Calculated properties

formula  system  functional  mean length of the bonds involved in the stretch [angstrom]
hydroxylated α-cristobalite SiO2(101) (single silanols, 4.9 OH/nm²)  band of the O-H stretch of hydrogen-bonded OH bonded to Si (one mode per cell) at the reacting site before the step O-Ru(C5H5)* + H2O + H2O → O-Ru(OH)* + CpH + H2O (earlier: RuCp2 binds at O-H and loses Cp as CpH), slab model with a cell area of 1.6 nm²  GGA-PBEsol  0.996